According to r2SCAN, CuTiSi in P-62m, no. 189 has a G of 100 GPa and an E of 245 GPa. According to r2SCAN, the neutral Se vacancy in Sc2Te2Se in P6_3/mmc, no. 194 (Se-rich conditions) has an E_form of 4.65 eV.